Calculated properties

We ran DFT-r2SCAN on Sc3SiSe2 [C2/c] and found that its λep⟨(ħω)²⟩ in r²SCAN, including any correction for spin–orbit coupling is 147 meV² and its ωln is 22.9 meV. We ran r2SCANh on Ca4AsCl5 [C2/m] (remark: without LO-TO splitting) and found that its highest optical phonon frequency at Γ is 261 1/cm. When Bi3Te2S2 [C2/m] is calculated with G₀W₀@r2SCAN, the G0W0 quasiparticle lifetime of electrons 2 eV above the Fermi level is 5.1 fs, the G0W0 electron inelastic scattering length at 2 eV is 2.0 nm, the G0W0 electron inelastic scattering length at 5 eV is 1.56 nm, the G0W0 hole lifetime at 2 eV is 15.7 fs and the hole λ_inel (2 eV, G₀W₀) is 4.3 nm. We ran Boltzmann equation in r2SCAN on zincblende MgTe (temperature: 300) and found that its average κL at 300 K (BTE, r2SCAN) is 18.16 W/mK, its smallest principal value of the lattice thermal conductivity tensor at 300 K calculated with the r²SCAN functional is 18.16 W/mK, its r2SCAN Boltzmann-transport lattice thermal conductivity anisotropy (highest/lowest direction) at 300 K is 1.00, its average phonon linewidth-to-frequency ratio at 300 K from the Boltzmann transport equation with r2SCAN is 0.79 % and its relative coherence contribution to the lattice thermal conductivity at 300 K (BTE, r2SCAN) is 0.64 %.